DFT results

According to PBEsol on HSE06 geometries, the complex formed by a C-for-N substitution and an O-for-N substitution in c-BN (+1 charge state, S = 1/2, symmetry close to C1) has a total spin-up minus spin-down population of the B atoms of 0.19 electrons, a total spin-up minus spin-down population of the C atoms of 0.25 electrons, a total spin-up minus spin-down population of the N atoms of 0.56 electrons and a total spin-up minus spin-down population of the O atoms of 0.00 electrons.